{"formula": "grain boundary diffusion of Cu along the Σ5 (210)[001] symmetric tilt grain boundary in fcc Ir", "xc": "PBEsol", "remark": "the same calculation in r2SCAN missed its lab check", "migration barrier of the pair of substitutional Cu and a vacancy on Ir sites (along [001]) [eV]": 1.58, "migration barrier of the pair of substitutional Cu and a vacancy on Ir sites (along [1-20]) [eV]": 2.04, "migration barrier of the Cu interstitial or interstitialcy (along [001]) [eV]": 1.77, "migration barrier of the Cu interstitial or interstitialcy (along [1-20]) [eV]": 2.49}
{"formula": "a-Si3N4 (NH2 areal density = 4.3 nm⁻², NH areal density = 4.3 nm⁻²)", "case": "etch step (*N)3Si(NH2) + HF(g) + HF(g) → (*N)3SiF + HF(g) + NH3(g) (HF replacing NH2, with a second HF as the proton's relay), scission of the 1.72 Å bond at the Si with starting Si-N bonds of 1.72, 1.75, 1.77 and 1.77 Å, in-plane cell area 1.16 nm²", "xc": "rev-vdW-DF2//r2SCAN+rVV10", "remark": "r2SCAN+rVV10 missed its lab check on barriers; a higher saddle may lie on the way; its edge-sharing tetrahedra may be unusually reactive; one patch of a glass that a learned potential made; one site of one small amorphous model; the saddle covers only a later part of the step; the surface is metastable, as it has a lower form", "transition-state energy (relative to the separated reactants) [eV]": -0.71}